Q: What does PET-OMat-S (machine-learned potential) give for Ni6PGa2 (P-62m)?
A: The Hill-averaged shear modulus G_H is 57.06 GPa, the Young's modulus (Voigt–Reuss–Hill average) is 153.7 GPa, the elastic stiffness c11 is 252.9 GPa, the elastic stiffness c12 is 125.8 GPa, the elastic stiffness c13 is 151.1 GPa and the elastic stiffness c33 is 171.0 GPa.

Task: estimate the HSE06@PBE result for the (110) surface of zircon-type LuPO4 (I41/amd) (7.2 Å film).
Answer: electron affinity χ 2.45 eV

Task: estimate the GGA-PBEsol result for a sheet of WMoSe4.
Answer: electron affinity χ 3.69 eV

Task: estimate the GGA-PBE result for a neutral N vacancy (site 8 of 8) in Ge2SiN4 (Pm) (42-atom cell, from the pure elements).
Answer: formation enthalpy 4.21 eV

Q: What does PET-MAD-S 1.6 (machine-learned potential) give for the (010) PtPdSe2S2 surface (P2_1/c) (8.3 Å film)?
A: The surface energy γ is 0.55 J m⁻².

Q: What does GGA-PBEsol give for a neutral Cu vacancy in Mg3Cu2As2Te (P4/mmm) (32-atom cell)?
A: The average outward breathing displacement of the defect's nearest neighbours is -0.037 Å and the maximum host-atom displacement Δr_max is 0.333 Å.

Q: What does HSE give for a (110) film of SiS2 (about 14 Å thick, with O for the outermost S)?
A: The VBM depth below vacuum is 8.36 eV.

Task: estimate the optB86b-vdW result for a 2D form of palladium thiophosphate (Pd3P2S8) (P-3m1) (3 layers).
Answer: electron affinity χ 4.86 eV

Task: estimate the GGA-PBEsol result for the (11-20) surface of Nb2CN (P-6m2) (7.4 Å film).
Answer: surface energy γ 3.02 J m⁻²

Task: estimate the GGA-PBEsol result for the (010) AgBi2S3Br surface (P2_1/m) (6.0 Å film).
Answer: electron affinity χ 4.67 eV

Q: What does GGA-PBEsol give for the (100) Mg2Cd2HgTeSe4 surface (C2) (14.5 Å film) (remark: doubtful: the cells may differ in a second way, such as a distortion that only some of them made, so their differences needn't come from the stated change)?
A: The surface energy γ is 0.65 J m⁻².

Task: estimate the PET-OMat-S (machine-learned potential) result for the (110) LiCuH2 surface (I-42d) (4.5 Å film).
Answer: surface energy γ 0.60 J m⁻²

Task: estimate the GGA-PBEsol result for the (001) bcc elemental iron surface (9.8 Å film).
Answer: magnetic moment per atom 2.39 μB/atom

Q: What does GGA-PBEsol give for the (001) Ru2Al3 surface (I4/mmm) (7.1 Å film)?
A: The work function φ is 3.40 eV.

Task: estimate the GGA-PBEsol result for the (11-20) surface of AlB2P3 (P3m1) (3.4 Å film).
Answer: electron affinity χ 4.21 eV

Q: What does r2SCANh give for Zn(Al) in GaAlN2 (P3m1) (11.1% Zn) (remark: doubtful)?
A: The net spin magnetisation per cell is 0.250 Bohr magnetons and the largest local magnetic moment (spin contribution) is 0.031 Bohr magnetons.

Q: What does GGA-PBEsol give for a neutral N vacancy (next to 2 Ga and 2 In) in InGaAlN3 (Imm2) (30-atom cell)?
A: The average outward breathing displacement of the defect's nearest neighbours is -0.047 Å and the maximum host-atom displacement Δr_max is 0.216 Å.

Task: estimate the GGA-PBE result for InAlS3 (Cm) (remark: doubtful: it includes the strain energy of another functional's geometry).
Answer: E_form -0.73 eV per atom

Q: What does PBE+D3 give for the (110) zincblende indium monoantimonide surface (F-43m) (7.0 Å film) (remark: doubtful: it includes the strain energy of another functional's geometry)?
A: The surface energy γ is 0.52 J m⁻².

Task: estimate the r2SCAN+rVV10 result for the (10-10) surface of SiC (P63/mmc) (5.0 Å film).
Answer: electron affinity χ 5.74 eV
Experiment gives SiC (6H, P63mc) an electron affinity of 3.8 eV.

Task: estimate the GGA-PBEsol result for the (001) TaMo2 surface (Cmcm) (6.7 Å film).
Answer: mean nearest-neighbour (NN) spacing 2.685 Å, extent of the slab's atomic coordinates along the surface normal 4.420 Å and minimum atomic pair distance r_min 2.658 Å

Q: What does HSE give for GdLuO3 (Pnma)?
A: The magnetic moment per atom is 1.40 μB/atom.

Q: What does revPBE give for Pb substituting for In in chalcopyrite AgInSe2 (I-42d) (1 in 8) (remark: doubtful: the moment doesn't fit the electron count, so bands are partly filled on this k-mesh)?
A: The net spin magnetisation per cell is 0.501 Bohr magnetons and the largest local magnetic moment (spin contribution) is 0.057 Bohr magnetons.

Q: What does r²SCAN give for the (100) surface of Ag2CuSn (Pmn21) (9.2 Å film)?
A: The work function φ is 4.48 eV.